{"formula": "Ti4O3N", "sg": "#221", "xc": "r2SCAN", "ΔEf [eV per atom]": -2.38}
{"formula": "Gd4Co3Ga16", "sg": "P4/mmm", "xc": "r2SCAN", "ΔEf [eV per atom]": -0.50}
{"formula": "RbNa2HoI6", "sg": "#5", "xc": "r2SCAN+rVV10", "ΔEf [eV per atom]": -1.56}
{"formula": "SrLaTe2", "sg": "#166", "xc": "r2SCAN+rVV10", "ΔEf [eV per atom]": -1.90}
{"formula": "Li4Ca2MgSi2N6", "sg": "#12", "xc": "r2SCANh", "ΔEf [eV per atom]": -1.15}
{"formula": "Ca2InPN4", "sg": "P21", "xc": "r2SCAN", "ΔEf [eV per atom]": -0.91}
{"formula": "ordered YMg1.5Zn1.5", "sg": "#160", "xc": "r2SCAN", "ΔEf [eV per atom]": -0.29}
{"formula": "Zr3InH2", "sg": "#123", "xc": "r2SCAN", "ΔEf [eV per atom]": -0.40}
{"formula": "RaCuCdF7", "sg": "#14", "xc": "r2SCAN+U", "ΔEf [eV per atom]": -2.67}
{"formula": "HfTiZnN", "sg": "#63", "xc": "r2SCAN", "ΔEf [eV per atom]": -1.19}
{"formula": "LaGaTe2", "sg": "#166", "xc": "r2SCANh", "ΔEf [eV per atom]": -1.20}
{"formula": "CaTiPd6", "sg": "#123", "xc": "r2SCAN", "ΔEf [eV per atom]": -0.60}